RhCo (P3m1); GGA-PBEsol; electronic density of states near the Fermi level (within about 0.4 eV) 1.274 states/eV per atom; spin polarization near EF -12.66 %; polycrystalline shear modulus in the Voigt-Reuss-Hill approximation 119.3 GPa; VRH-averaged elastic modulus E 310.0 GPa; elastic constant C11 448.1 GPa; elastic constant C12 173.2 GPa
CoCu3Al4 (P4/mmm), Si on the Al site (next to 6 Al and 8 Cu), 1 in 16; r²SCAN; cell parameter a 2.920 angstrom; length of lattice vector c 11.73 angstrom; ⟨d⟩ from the doped site to its 14 NNs 2.702 angstrom; relative change in volume per atom -0.147 %
Na6AsBi (P-6m2), (11-20) surface, 7.9 Å film; r²SCAN; surface energy 0.44 J/m2
Ag2Se (silver selenide) (Pnma), (010) surface, 4.8 Å film; r²SCAN+D3(BJ)-ATM; CBM depth below vacuum 3.59 eV
Zr4AuGa (P4/mcc), neutral antisite Au on the Zr sublattice, 24-atom cell; OFR2; electronic density of states near the Fermi level (within about 0.4 eV) 1.043 states/eV per atom
Sn2Ge2Si3 (P1), As substituting for Si (site 5 of 6), 1 in 12; HSE; calculated largest spacing between adjacent energy levels near the Fermi level 0.452 eV; calculated HOMO-LUMO gap 0.000 eV
Sc5AsTe5 (C2/m), (100) surface, 12.0 Å film; DFT-LDA; electronic density of states near the Fermi level (within about 0.2 eV) 0.641 states/eV per atom
Ag2AlGaS4 (I-4); r²SCAN; density 4.291 g cm⁻³; mean distance to the closest neighbouring atom 2.336 angstrom; cell parameter a 5.737 angstrom; length of lattice vector c 10.36 angstrom; mean separation ⟨d⟩ between gallium and its 4 closest neighbors 2.285 angstrom; mean separation ⟨d⟩ between aluminum and its 4 closest neighbors 2.258 angstrom
ZrCo2As2 (P4/nmm); MS0 (remark: doubtful: it includes the strain energy of another functional's geometry); ΔEf -0.65 eV atom⁻¹
Cu7P (Fm-3m), neutral H interstitial defect, 32-atom cell; r²SCAN; maximum host-atom displacement 0.172 angstrom
X1-LSO; HSE; ΔEf -3.46 eV atom⁻¹
MoCo3Al2 (P4/mmm); EAM (force field) (remark: doubtful: it relaxed to a cell whose proportions differ from the given one's by over 8%; without LO-TO splitting); maximum zone-center phonon frequency (no LO-TO splitting) 294 1/cm